First-principles data

amorphous In-Ga oxide (In:Ga = 2:1), O atom (bonded to 3 In and 1 Ga at 1.83 to 2.45 Å), defect-free, quenched sample 7
functional: HSE06 on r²SCAN geometries
remark: such values missed their lab check; a learned potential made the glass
oxygen-17 quadrupolar coupling C_Q: 2.99 MHz

amorphous In-Ga-Zn oxide (In:Ga:Zn = 1:3:6), O atom (bonded to 1 In, 1 Ga and 1 Zn; 3.04 Å from the defect) at an O vacancy (charge 0; the missing O was bonded to 1 In, 1 Ga and 2 Zn; nearest metals In at 1.6 Å, Ga at 1.9 Å, Zn at 2.1 Å, Zn at 2.1 Å and Zn at 3.5 Å)
functional: HSE06 on r²SCAN geometries
remark: such values missed their lab check; a learned potential made the glass
oxygen-17 quadrupolar coupling C_Q: 4.15 MHz

gallium zinc oxide (amorphous, 2 Ga per 1 Zn), O atom (bonded to 2 Ga and 1 Zn at 1.84 to 1.97 Å) (the lower in coupling of 2 such), pristine structure from quench run 6
functional: HSE06 on r²SCAN geometries
remark: such values missed their lab check; a learned potential made the glass
oxygen-17 quadrupolar coupling C_Q: 5.28 MHz

amorphous-phase Ga<sub>2</sub>O<sub>3</sub>, O atom (bonded to 3 Ga; 2.70 Å from the defect) at an O vacancy holding one H (charge -1; as H on metal; the missing O was bonded to 3 Ga; nearest metals Ga at 1.5 Å, Ga at 1.7 Å, Ga at 2.0 Å, Ga at 3.1 Å and Ga at 3.3 Å)
functional: DFT (r2SCAN)
remark: such values missed their lab check; a learned potential made the glass; metals trap two of the electrons
oxygen-17 quadrupolar coupling C_Q: 6.11 MHz
η<sub>Q</sub>: 0.31

amorphous In-Ga-Zn-O (In:Ga:Zn = 1:4:1), O atom (bonded to 1 In, 2 Ga and 1 Zn; to 1 In, 1 Ga and 1 Zn without the defect; 2.57 Å from the defect) at interstitial H (charge -1; as H on metal; nearest metals Ga at 1.8 Å, In at 1.9 Å, Ga at 2.2 Å, Ga at 3.2 Å and Ga at 3.3 Å)
functional: HSE06 on r²SCAN geometries
remark: such values missed their lab check; a learned potential made the glass; usually not the lowest form at this charge; includes a lasting rearrangement of the glass
oxygen-17 quadrupolar coupling C_Q: -3.02 MHz

low-density a-InGaZnO<sub>4</sub> (ρ = 4.75 g/cm³), O atom (bonded to 2 In and 2 Zn; 3.08 Å from the defect) at an O vacancy holding one H (charge -1; as H on metal; the missing O was bonded to 2 In, 1 Ga and 1 Zn; nearest metals In at 1.7 Å, Ga at 2.0 Å, In at 2.4 Å, Zn at 2.7 Å and Zn at 3.4 Å)
functional: HSE06 on r²SCAN geometries
remark: such values missed their lab check; a learned potential made the glass; it may ionize in a larger cell; metals trap two of the electrons, and in HSE06 such forms are almost never as stable as charge +1
oxygen-17 quadrupolar coupling C_Q: 1.99 MHz

amorphous In-Ga oxide (In:Ga = 1:5), O atom (bonded to 1 In and 2 Ga; 3.57 Å from the defect) at interstitial H (charge +1; as a hydroxyl; nearest metals Ga at 2.5 Å, Ga at 2.6 Å, In at 2.7 Å, Ga at 3.2 Å and Ga at 3.4 Å)
functional: HSE06 on r²SCAN geometries
remark: such values missed their lab check; a learned potential made the glass; includes a lasting rearrangement of the glass
oxygen-17 quadrupolar coupling C_Q: 3.57 MHz

amorphous In-Ga-Zn-O (In:Ga:Zn = 1:3:2), O atom (of a hydroxyl; neighbours Ga at 1.91 Å (which has 4 O), Ga at 1.94 Å (5 O); H at 0.997 Å; 1.0 Å from the defect) at interstitial H (charge +1; as a hydroxyl; nearest metals Ga at 2.4 Å, Ga at 2.5 Å, Ga at 2.5 Å, Zn at 2.6 Å and In at 3.1 Å)
functional: LAK on r²SCAN geometries
remark: such values missed their lab check; a learned potential made the glass; the sign means little, as η is near 1
oxygen-17 quadrupolar coupling C_Q: -4.98 MHz
η<sub>Q</sub>: 0.76

gallium zinc oxide (amorphous, 1 Ga per 1 Zn), O atom (bonded to 1 Ga and 2 Zn; 3.32 Å from the defect) at interstitial H (charge -1; as a hydroxyl; nearest metals Zn at 2.2 Å, Zn at 2.3 Å, Zn at 2.4 Å, Zn at 2.5 Å and Zn at 2.8 Å)
functional: HSE06 on r²SCAN geometries
remark: such values missed their lab check; a learned potential made the glass; metals trap two of the electrons; includes a lasting rearrangement of the glass
oxygen-17 quadrupolar coupling C_Q: 5.20 MHz

indium gallium oxide (amorphous, 1 In per 1 Ga), O atom (bonded to 3 In; 2.70 Å from the defect) at interstitial H (charge -1; as a hydroxyl; nearest metals Ga at 2.6 Å, In at 2.7 Å, In at 2.9 Å, In at 2.9 Å and Ga at 2.9 Å)
functional: LAK on r²SCAN geometries
remark: such values missed their lab check; a learned potential made the glass; metals trap two of the electrons, and in HSE06 such forms are almost never as stable as charge +1
oxygen-17 quadrupolar coupling C_Q: -3.54 MHz

amorphous In-Ga-Zn-O (In:Ga:Zn = 2:1:3), O atom (bonded to 1 In, 1 Ga and 1 Zn; 2.68 Å from the defect) at interstitial H (charge +1; as a hydroxyl; nearest metals Zn at 2.3 Å, Ga at 2.5 Å, Ga at 2.6 Å, In at 2.6 Å and In at 2.9 Å)
functional: DFT (r2SCAN)
remark: such values missed their lab check; a learned potential made the glass
oxygen-17 quadrupolar coupling C_Q: 4.06 MHz
η<sub>Q</sub>: 0.21

gallium zinc oxide (amorphous, 1 Ga per 2 Zn), O atom (bonded to 1 Ga and 3 Zn at 1.86 to 2.12 Å), pristine structure from quench run 7
functional: HSE06 on r²SCAN geometries
remark: such values missed their lab check; a learned potential made the glass
oxygen-17 quadrupolar coupling C_Q: -2.85 MHz

indium zinc oxide (amorphous, 2 In per 1 Zn), O atom (of a hydroxyl; neighbours In at 2.18 Å (which has 5 O), In at 2.22 Å (4 O), In at 2.59 Å (6 O); H at 0.991 Å; 0.99 Å from the defect) at an O vacancy holding two H (charge +2; as one H on metal and a hydroxyl; the missing O was bonded to 4 In; nearest metals In at 1.9 Å, In at 2.4 Å, In at 2.5 Å, In at 2.9 Å and Zn at 3.5 Å)
functional: DFT (r2SCAN)
remark: such values missed their lab check; a learned potential made the glass
oxygen-17 quadrupolar coupling C_Q: -4.12 MHz
η<sub>Q</sub>: 0.83

amorphous In-Ga-Zn-O (In:Ga:Zn = 2:1:2), O atom (bonded to 2 In and 1 Zn at 1.90 to 2.04 Å), pristine structure from quench run 6
functional: HSE06 on r²SCAN geometries
remark: such values missed their lab check; a learned potential made the glass
oxygen-17 quadrupolar coupling C_Q: 4.54 MHz

indium gallium oxide (amorphous, 1 In per 2 Ga), O atom (bonded to 3 Ga; to 1 In and 2 Ga without the defect; 3.50 Å from the defect) at an O vacancy holding two H (charge +2; as one H on metal and a hydroxyl; the missing O was bonded to 2 In and 1 Ga; nearest metals Ga at 1.9 Å, In at 2.3 Å, In at 2.4 Å, In at 3.4 Å and Ga at 3.5 Å)
functional: HSE06 on r²SCAN geometries
remark: such values missed their lab check; a learned potential made the glass; includes a lasting rearrangement of the glass
oxygen-17 quadrupolar coupling C_Q: 4.91 MHz

amorphous Ga-Zn oxide (Ga:Zn = 1:5), O atom (bonded to 1 Ga and 3 Zn at 1.91 to 2.14 Å), defect-free, quenched sample 7
functional: HSE06 on r²SCAN geometries
remark: such values missed their lab check; a learned potential made the glass
oxygen-17 quadrupolar coupling C_Q: -2.66 MHz